Calculated properties

BEEF-vdW on rescaled rev-vdW-DF2 geometries run on substitutional F on one Si site 0.6 Å below the Si-terminated C54-TiSi2(111) surface, a < b < c setting, F relaxes off-site (remark: the same calculation in rev-vdW-DF2 missed its lab check on pure metals; the clean surface is partly reconstructed) finished: F_Si defect formation energy with chemical potentials fixed by gas-phase HF minus ½ H2 for F and the elemental solid for Si = -0.54 eV, impurity segregation energy, E(this site) − E(same site type 4.4 Å deep) = -2.63 eV
transition-state theory on rev-vdW-DF2//r²SCAN+rVV10 run on clean Mo(110), MoCl5 adsorbed on a full inhibitor layer of benzaldehyde (bound by benzaldehyde → C7H5O* + ½ H2; 2.0 per nm²), simulation cell cross-section 1.54 nm² (remark: not checked against measurements; with estimated vibrations) finished: Arrhenius Ea for molecular desorption at 400 °C = 2.14 eV, log10[k_des,mol (s⁻¹)] at 250 °C = -2.6, log10[k_des,mol (s⁻¹)] at 400 °C = 2.0, log10[k_des,mol (s⁻¹)] at 550 °C = 4.9
transition-state theory on optB88-vdW//r²SCAN+rVV10 run on hydroxylated m-ZrO2(-111), bridging OH coverage 4.5 nm⁻², H2O adsorbed on a full inhibitor layer of butylphosphonic acid (bound by BuPO3H2 + OH* → PC4H10O3* + H2O; 4.5 per nm²), at a gas pressure of 10 Pa, in a 1.33 nm² simulation cell (remark: r2SCAN+rVV10 missed its lab check on layers' densities and losses; the reference surface relaxed to a lower form) finished: log₁₀ of the equilibrium fractional surface coverage of the undissociated molecule at 250 °C, reactions excluded = -7.0
PBEsol run on iridium, gold-vacancy complex (Au(Ir)–Va(Ir)), ground-state configuration along the migration path (remark: this method missed its lab check) finished: lowest principal elastic dipole moment (positive sign: defect expands the lattice) = -7.3 eV, intermediate eigenvalue of the elastic dipole tensor (positive for lattice expansion) = -6.1 eV, highest principal component of the elastic dipole tensor, P_max (positive for expansion of the host) = -5.4 eV
a collision-limit estimate on r²SCAN-D4//PBE0-D3(BJ) run on gas-phase reaction Ca(NMe2)2 → Ca(NMe2) + NMe2 (remark: not checked against measurements) finished: maximum possible log10 k∞ at 200 °C, k∞ in s⁻¹ = -8.0, maximum possible log10 k∞ at 300 °C, k∞ in s⁻¹ = -3.3, maximum possible log10 k∞ at 400 °C, k∞ in s⁻¹ = 0.0
LDA run on ZrO2, tetragonal, S.G. P42/nmc, cation sites 3.12% Sr and 6.25% Ta, unstressed, disorder represented by a single Zr29Ta2SrO64 quasirandom cell (remark: not checked against measurements) finished: mean high-frequency relative permittivity = 5.57
r²SCAN run on a-InZnO (In:Zn = 1:3), O atom (bonded to 1 In and 3 Zn at 1.95 to 2.08 Å), quenched structure 3, no defects (remark: such values missed their lab check; a learned potential made the glass) finished: ¹⁷O QCC (C_Q) = 2.02 MHz, asymmetry parameter of the nuclear quadrupole interaction = 0.53
TASK run on silicon vacancy (V_Si) in the vicinity of the Si(001)-Si4O5N2 interface, 5.0 Å into the Si from interface 2, at a site bonded to 4 Si (remark: one site in one model; a nearby site is lower; a lower state of another sort isn't counted; the same calculation in HSE06 missed its lab check) finished: effective correlation energy U_eff at charge state +1 = -0.11 eV